With PBEsol ΔSCF on r2SCAN+rVV10 geometries, we obtain for a surface O atom (bonded to H and Si, and to Ta of the adsorbate; level with the adsorbate-free surface's top heavy atom) beside the adsorbed product of the step O-TaCl4* + SiH4 → O-TaHCl3* + SiH3Cl (earlier: TaCl5 binds at O-H and loses Cl as HCl) on α-cristobalite SiO2 (101) with silanol number α_OH = 4.9 nm⁻² (single silanols) (adsorbed at a surface density of 0.61 × 10¹⁴ per cm²) (remark: its lab check passed, but had no case like this; the product may have lower forms) an O 1s core-electron binding energy (CEBE) from the adsorbate-free substrate's vacuum level on a scale anchored to one measured line of 539.34 eV and an E_B(O 1s) − E_B(substrate O 1s) of 1.39 eV.